DFT results

r2SCAN+U+rVV10 predicts that CrTl2KBr6 (space group R-3) has a formation energy of -1.2 eV/atom. r2SCAN+rVV10 gives C11H11BrS3Si (space group P-1) a formation energy of 0.0 eV/atom. r2SCAN+rVV10 predicts that PtLa4Te2Se (space group P2/m) has a formation energy of -1.8 eV/atom. r2SCAN gives CrCuGa2 (space group P4/mmm) a formation energy of -0.1 eV/atom.